First-principles data

According to DFT-r2SCAN, Ge1 S1 (space group No. 136) has a Vzz(Ge) of -3.74 ×10²¹ V/m², a (Vxx − Vyy)/Vzz at the Ge site of 0.95, a Ge quadrupolar coupling constant CQ (absolute value) of 17.7 MHz, a highest pure quadrupole resonance frequency of germanium of 2.72 MHz, a Vzz(S) of 0.91 ×10²¹ V/m² and a (Vxx − Vyy)/Vzz at the S site of 0.79.
At the DFT-r2SCAN level, Cu2 Pd1 Zn2 (space group No. 71) shows a Vzz(Pd) of -8.26 ×10²¹ V/m², a (Vxx − Vyy)/Vzz at the Pd site of 0.31, a Pd quadrupolar coupling constant CQ (absolute value) of 132 MHz, a highest pure quadrupole resonance frequency of palladium of 38.8 MHz, a Vzz(Cu) of 0.81 ×10²¹ V/m² and a (Vxx − Vyy)/Vzz at the Cu site of 0.13.